aqueous [Ce(C2H4NO2)(H2O)6]²⁺ (dodecahedral, doublet, ligand bound by 1 O on N and 1 carbonyl O, protonated at amide N; ligand, in any protonation state: acetohydroxamate) was studied in B3LYP-D4/C-PCM with no outer waters, where its highest harmonic wavenumber equals 3840 cm-1.